Calculated properties

We ran r2SCAN on an O vacancy occupied by a single H atom in amorphous In-Hf-Zn-O (In:Hf:Zn = 3:1:2) (remark: a learned potential made the glass; not checked against measurements; the RPA puts such levels lower in energy; some of its traps are shallow in r2SCAN, and may ionise in a larger cell; at some sites another trap is over 1 eV lower) and found that its standard deviation of the (+1/-1) charge transition level over sites is 0.33 eV and its std. dev. of ε(+1/-1) across sites, each charge state taken after any hop to lower energy is 0.28 eV.
We ran G0W0@ωB97X-D3(BJ)//ωB97X-D3(BJ) on gaseous SbCl2(OEt) (name: dichloro(ethoxo)antimony) and found that its electron binding energy of occupied level 1, numbered downward from the highest with degenerate levels taken together is 10.6 eV.
When the entrance-channel complex of the gas-phase Mo(OH)3Cl2 + H2O → Mo(OH)4Cl + HCl protolysis (in the doublet electronic state) is calculated with ωB97X-D3(BJ), the H–Cl distance (bond formed in the reaction) is 2.98 Å and the MBO of the H–Cl bond that forms in the reaction is 0.00.
We ran PBEsol + Landauer transport on Mn solute at the fcc Ir Σ5 (001) twist boundary (substituted for Ir, areal solute concentration 1.35 atoms/nm²) (remark: the same calculation in r2SCAN missed its lab check on pure metals' clean boundaries; what a magnetic solute adds depends strongly on the functional; may not be converged) and found that its spin-up RA product is 1.28 fΩ m² and its AR_↓ is 1.34 fΩ m².